First-principles data

Formula, Space group, Functional, Result
RaMn2P2, "I4/mmm, no. 139", r2SCAN meta-GGA, net magnetic moment 0.0 μB per atom
CuAsSe2, "Cm, no. 8", r²SCAN+rVV10, volume 24 Å³ per atom